First-principles data

B2GP-PLYP-D3(BJ)//ωB97X-D3(BJ) predicts that the gas-phase dissociation Ru(acac)2(CO)2 → Ru(acac)(CO)2 + acac (acac: acetylacetonato) (remark: not checked against measurements) has a 0 K bond dissociation energy of 3.24 eV.
B2GP-PLYP-D3(BJ)//ωB97X-D3(BJ) gives bond breaking in a free ReI molecule to give neutral Re and I atoms (remark: not checked against measurements; includes a large, rough spin-orbit shift; a ground state's spin is unsure) a 0 K bond dissociation energy of 1.96 eV.
PBE0-D3(BJ)//ωB97X-D3(BJ) predicts that the gas-phase dissociation PtMe2(cod) → PtMe(cod) + CH3 (cod: 1,5-cyclooctadiene) (remark: not checked against measurements) has a 0 K bond dissociation energy of 2.99 eV.
r²SCAN-D4//ωB97X-D3(BJ) gives the reaction B(SiH3)Cl2(g) → B(SiH3)Cl(g) + Cl(g) (remark: not checked against measurements) a 0 K bond dissociation energy of 4.95 eV.
r²SCAN-D4//ωB97X-D3(BJ) gives the gas-phase dissociation CH2SH → CH2 + SH (parent molecule: sulfanylmethyl radical) (remark: not checked against measurements) a 0 K bond dissociation energy of 3.74 eV.
B2GP-PLYP-D3(BJ)//ωB97X-D3(BJ) gives the gas-phase dissociation Se(OEt) → Se + OEt (remark: not checked against measurements; a structure keeps a stray imaginary mode) a 0 K bond dissociation energy of 2.38 eV.
r²SCAN-D4//ωB97X-D3(BJ) gives the gas-phase dissociation Se(vinyl) → Se + C2H3 (remark: not checked against measurements) a 0 K bond dissociation energy of 3.21 eV.
B2GP-PLYP-D3(BJ)//ωB97X-D3(BJ) predicts that the gas-phase dissociation WOF4(OMe2) → WOF3(OMe2) + F (remark: not checked against measurements) has a 0 K bond dissociation energy of 5.19 eV.
r²SCAN-D4//ωB97X-D3(BJ) predicts that the reaction SiHBrI2(g) → SiHBrI(g) + I(g) (remark: not checked against measurements) has a 0 K bond dissociation energy of 2.89 eV.
PBE0-D3(BJ)//ωB97X-D3(BJ) predicts that the gas-phase dissociation CH3C≡CH → C2H + CH3 (parent molecule: propyne) (remark: not checked against measurements) has a 0 K bond dissociation energy of 5.48 eV.
PBE0-D3(BJ)//ωB97X-D3(BJ) gives S2F10 → SF5 + SF5 (gas phase) (parent molecule: disulfur decafluoride) (remark: not checked against measurements) a 0 K bond dissociation energy of 1.38 eV.
B2GP-PLYP-D3(BJ)//ωB97X-D3(BJ) predicts that the reaction HfOBr2(g) → HfOBr(g) + Br(g) (remark: not checked against measurements) has a 0 K bond dissociation energy of 4.34 eV.
B2GP-PLYP-D3(BJ)//ωB97X-D3(BJ) gives the gas-phase dissociation InPhCl2 → InPhCl + Cl (remark: not checked against measurements) a 0 K bond dissociation energy of 3.90 eV.
r²SCAN-D4//ωB97X-D3(BJ) gives the reaction WO2I(g) → WO2(g) + I(g) (remark: not checked against measurements) a 0 K bond dissociation energy of 3.57 eV.
ωB97M-V//ωB97X-D3(BJ) predicts that the reaction TaFCl4(g) → TaCl4(g) + F(g) (remark: not checked against measurements) has a 0 K bond dissociation energy of 5.27 eV.
PBE0-D3(BJ)//ωB97X-D3(BJ) gives the gas-phase dissociation MoOCl(OEt) → MoCl(OEt) + O (remark: not checked against measurements) a 0 K bond dissociation energy of 6.51 eV.
CCSD(T)//ωB97X-D3(BJ) gives the reaction GaH2(NH2)(g) → GaH(NH2)(g) + H(g) (remark: not checked against measurements) a 0 K bond dissociation energy of 3.51 eV.
ωB97M-V//ωB97X-D3(BJ) predicts that the gas-phase dissociation TiF3(NH3) → TiF3 + NH3 (remark: not checked against measurements) has a 0 K bond dissociation energy of 1.02 eV.
CCSD(T)//ωB97X-D3(BJ) predicts that the gas-phase dissociation AsClBr → AsBr + Cl (remark: not checked against measurements) has a 0 K bond dissociation energy of 3.03 eV.
r²SCAN-D4//ωB97X-D3(BJ) predicts that the gas-phase dissociation ZrCp(NH2)2 → ZrCp(NH2) + NH2 (remark: not checked against measurements) has a 0 K bond dissociation energy of 4.14 eV.
r²SCAN-D4//ωB97X-D3(BJ) gives the reaction CoOI2(g) → CoOI(g) + I(g) (remark: not checked against measurements; a ground state's spin is unsure; an electronic state is unsure) a 0 K bond dissociation energy of 0.89 eV.
r²SCAN-D4//ωB97X-D3(BJ) predicts that the gas-phase dissociation LaCl2(OiPr) → LaCl(OiPr) + Cl (remark: not checked against measurements) has a 0 K bond dissociation energy of 5.24 eV.
ωB97M-V//ωB97X-D3(BJ) gives the reaction NiI2(g) → NiI(g) + I(g) (remark: not checked against measurements) a 0 K bond dissociation energy of 2.23 eV.
ωB97M-V//ωB97X-D3(BJ) gives the dissociation of gaseous TaF5(C2H4) into TaF5 and C2H4 (remark: not checked against measurements) a 0 K bond dissociation energy of 0.46 eV.
ωB97M-V//ωB97X-D3(BJ) predicts that the gas-phase dissociation TiCp(OMe) → TiCp + OCH3 (remark: not checked against measurements; a ground state's spin is unsure) has a 0 K bond dissociation energy of 4.99 eV.
ωB97M-V//ωB97X-D3(BJ) predicts that the gas-phase dissociation AlMe2(Me-amd) → AlMe(Me-amd) + CH3 (Me-amd: N,N'-dimethylacetamidinato) (remark: not checked against measurements) has a 0 K bond dissociation energy of 3.78 eV.
CCSD(T)//ωB97X-D3(BJ) predicts that the reaction SiHBr(g) → SiH(g) + Br(g) (remark: not checked against measurements) has a 0 K bond dissociation energy of 3.69 eV.
CCSD(T)//ωB97X-D3(BJ) gives the gas-phase dissociation AlI2 → AlI + I (remark: not checked against measurements) a 0 K bond dissociation energy of 1.58 eV.
PBE0-D3(BJ)//ωB97X-D3(BJ) predicts that the reaction CF3CHF(g) → CF3CF(g) + H(g) (parent molecule: 1,2,2,2-tetrafluoroethyl radical) (remark: not checked against measurements) has a 0 K bond dissociation energy of 4.31 eV.
PBE0-D3(BJ)//ωB97X-D3(BJ) predicts that the gas-phase dissociation InCl2(dmp) → InCl(dmp) + Cl (dmp: 3-dimethylaminopropyl) (remark: not checked against measurements) has a 0 K bond dissociation energy of 4.16 eV.
PBE0-D3(BJ)//ωB97X-D3(BJ) predicts that the gas-phase dissociation TiHCl3 → TiHCl2 + Cl (remark: not checked against measurements) has a 0 K bond dissociation energy of 4.12 eV.
r²SCAN-D4//ωB97X-D3(BJ) gives the gas-phase dissociation MgI(NH2) → MgI + NH2 (remark: not checked against measurements) a 0 K bond dissociation energy of 3.29 eV.